Simulation summary

tetragonal SrMg₂Zn in P4/nmm
functional: r2SCAN meta-GGA
D(EF): 0.57 per eV per atom

orthorhombic C₂H₅Li₂NO₆S in Pna2₁
functional: r²SCAN+rVV10
E_hull: 57 meV atom⁻¹
cohesive energy per atom: 4.49 eV atom⁻¹
crystallographic density Dx: 2.03 g cm⁻³

Rb3Sc2TiTe6 in C2/m
functional: HSE06 hybrid DFT
computed energy band gap: 1.42 eV

MgSb in Pbca, 121Sb Mössbauer spectrum
functional: r²SCAN+rVV10
Sb IS vs. InSb: 0.50 mm/s
Sb Mössbauer quadrupole coupling constant e²qQ: -15.43 mm/s
Vzz(Sb): 35.2 ×10²¹ V/m²
quadrupole asymmetry parameter for antimony: 0.11

tetragonal BaLaNiO₄ in I4mm
functional: r²SCAN+U
spontaneous magnetization: 0.12 T
spin polarization at the Fermi level: 100 %

rhombohedral Cr₂GeC in R3̄m
functional: r2SCAN meta-GGA
absolute value of eQV_zz/h at the germanium nucleus: 89.4 MHz
highest ν_NQR(Ge): 14.9 MHz
Vzz(C): 0.11 ×10²¹ V/m²
quadrupole asymmetry parameter for carbon: 0.00

Co5Ga3Ge2 in Cmcm
functional: r2SCAN meta-GGA
formation energy per atom: -0.10 eV atom⁻¹

SbF5 in C2/c
functional: r²SCAN+rVV10
modulus of rigidity: 16.6 GPa
Young's modulus E: 39.7 GPa
lateral contraction ratio ν: 0.20
crystallographic density Dx: 4.49 g cm⁻³
bulk modulus: 19.1 GPa
universal elastic anisotropy index: 2.1

orthorhombic La₂RhPd₂ in Amm2
functional: r2SCAN meta-GGA
real part of the relative permittivity at 633 nm: 3.1
imaginary permittivity ε″ at 633 nm: 17

rhombohedral Hf₃TaFe₈ in R3m
functional: r2SCAN meta-GGA
remark: metallic, and in good metals electrons carry most of the heat
bulk-to-shear modulus ratio: 1.62
longitudinal sound velocity vL: 5.15 km/s
vt: 3.00 km/s
Debye sound velocity vD: 3.33 km/s
θD: 409 K
minimal lattice thermal conductivity (k_min): 1.1 W/(m·K)

cubic Y₁₂MgCo₆ in Im3̄
functional: r2SCAN meta-GGA
formation energy per atom: -0.06 eV atom⁻¹

tetragonal Mg₃Rh₂Cu in P4/mmm
functional: r2SCAN meta-GGA
average Bader volume of Mg: 5.3 Å^3
average Bader volume of Rh: 25.5 Å^3
average Bader volume of Cu: 22.1 Å^3

orthorhombic BaIn₂Se₄ in Cccm
functional: r²SCAN+rVV10
electron band mass: 0.36 m0

cubic NiRuGaAl in F4̄3m
functional: r2SCAN meta-GGA
CIELAB lightness L*: 75
colour parameter a*: -2
colour coordinate b*: 7
chroma C*: 7

tetragonal CaHf(AsO₄)₂ in I4̄m2
functional: r2SCAN meta-GGA
me* in the ab plane: 0.46 m0
me*[001]: 0.50 m0

monoclinic CrSbSe in P2₁/c
functional: r2SCAN meta-GGA
computed minimum direct band gap: 0.31 eV
computed energy gap including spin-orbit interaction: 0.32 eV

NaCe2Ag3S6 in C2/m
functional: r2SCAN meta-GGA
atomic volume: 21.8 Å³ per atom

monoclinic VO₃ in C2/m
functional: r²SCAN+rVV10
me*[010]: 2.3 m0
electron m* (∥ a): 4.7 m0

Co13Ga3 in Amm2
functional: r2SCAN meta-GGA
average Bader volume of Co: 11.2 Å^3
average Bader volume of Ga: 11.8 Å^3

trigonal KPbDyBr₆ in P3̄1c
functional: r²SCAN+rVV10 shifted to the HSE06 gap
ordinary refractive index at 589 nm: 1.96
n (E ∥ c, λ = 589 nm): 1.90

monoclinic Rb₂ZnSb₂ in C2/m
functional: r²SCAN+rVV10
D(EF) with spin-orbit interaction: 0.05 per eV per atom

In2AlN3 in Cmc21
functional: r2SCAN meta-GGA
hole mass along the a-axis: 1.6 m0
b-axis hole effective mass: 1.7 m0
mh* (∥ c): 2.3 m0

tetragonal Sr₂MgZnBi₄ in I4̄m2
functional: r²SCAN+rVV10
absolute value of eQV_zz/h at the magnesium nucleus: 1.75 MHz
highest ν_NQR(Mg): 0.525 MHz
Vzz(Zn): 0.01 ×10²¹ V/m²

orthorhombic Ba₄SrAu₂ in Ima2
functional: r2SCAN meta-GGA
formation energy per atom: -0.44 eV atom⁻¹